Computed values

[r2SCAN+rVV10] Ag(001) on Pt2Si(100) (ThH2 structure): work of separation = 2.46 J/m², work of adhesion (at most twice the metal's surface energy) = 2.46 J/m², contact angle = 26 degrees, spacing = 2.16 Å
[DFT-r2SCAN] O as an interstitial at the interface of NiGe(001) on Ge(001), 1.03×10¹⁴ per cm² (remark: another sort of site lies lower; the Fermi level reaches a band edge; an idealized interface; this method failed its lab check): electron barrier = 0.36 eV, hole barrier = -0.01 eV
[a dielectric-dependent hybrid + SOC] SrSnO₃/SrTiO₃ grown on KTaO₃(001) (remark: this method failed a lab check: barrier for electrons): electron barrier from the first layer into the second = -0.103 eV
[r2SCAN+rVV10 with HSE06 band edges] Cu(111)/Sr-terminated SrSnO₃(010) (orthorhombic perovskite structure): electron barrier = 0.61 eV
[r2SCAN+rVV10] P63mc InN(10-10) on P63mc GaN(11-20) (remark: this method missed its lab check): valence offset (film less substrate) = 0.55 eV, conduction offset (film less substrate) = -1.72 eV [observed: InN on GaN: Schottky barrier for electrons = 0.94 eV (298 K, InN/GaN heterojunction, capacitance-voltage); the interface of GaN with InN (wurtzite): valence band offset = 1 eV (in size)]
[r2SCAN+rVV10] I-42d ZnSnAs2(101) on P63/mmc MoSe2(0001): work of separation = 0.22 J/m², shortest distance across = 3.15 Å, interface dipole = -0.04 eV
[HSE06 + SOC] In₀.₇₅Al₀.₁₈₇₅Ga₀.₀₆₂₅As/Al₀.₉₃₇₅In₀.₀₆₂₅Sb grown on AlAs₀.₁₂₅Sb₀.₈₇₅(001): electron barrier from the first layer into the second = 1.161 eV, hole barrier from the first layer into the second = -0.299 eV, calculated first layer's gap = 0.529 eV, calculated second layer's gap = 1.391 eV
[r2SCAN with HSE06 band edges] ZrSi on CdS(000-1) (remark: this method failed a lab check: a barrier's change between two contacts on one III–V crystal; this method failed a lab check: a barrier's change between two nitrides or other such compounds on Si or Ge): electron barrier = 0.46 eV, hole barrier = 1.71 eV
[r2SCAN+rVV10 with HSE06 band edges] tetragonal BaTiO₃(110)/γ-Bi₂MoO₆(100) heterostructure: valence offset (film less substrate) = -0.05 eV, conduction offset (film less substrate) = 0.19 eV
[r2SCAN+rVV10 with HSE06 band edges] trigonal ZrS₂(0001)/orthorhombic GeS(100) heterostructure: valence offset (film less substrate) = -1.31 eV, conduction offset (film less substrate) = -1.33 eV
[r2SCAN with HSE06 band edges] Pt₂Si/InAlP₂(110) metal-semiconductor junction (remark: this method failed a lab check: a barrier's change between two contacts on one III–V crystal; this method failed a lab check: a barrier's change between two nitrides or other such compounds on Si or Ge): electron barrier = 1.04 eV, hole barrier = 1.19 eV
[HSE06 + SOC] In₀.₀₆₂₅Al₀.₂₅Ga₀.₆₈₇₅N/GaN grown on GaN(101̄0) (remark: this method failed a lab check: barrier for holes): hole barrier from the first layer into the second = -0.143 eV
[r2SCAN+rVV10 with HSE06 band edges] tetragonal ZrO₂(101)/monoclinic Ba₂Bi₂O₅(100) heterostructure: valence offset (film less substrate) = -1.57 eV, conduction offset (film less substrate) = 1.39 eV
[r2SCAN+rVV10] I4/mmm Pa(110) on I-42d ZnSiAs2(101): shortest distance across = 2.86 Å, interface dipole = -0.59 eV
[r2SCAN with HSE06 band edges] PtGa₂/GaN(0001̄) metal-semiconductor junction (remark: this method failed its lab check): electron barrier = 1.42 eV, hole barrier = 1.73 eV
[r2SCAN+rVV10] C15 NdPt₂(111) on monoclinic Sc₂Si₂O₇(110) (remark: this method failed a lab check: work of separation): work of separation = 1.45 J/m²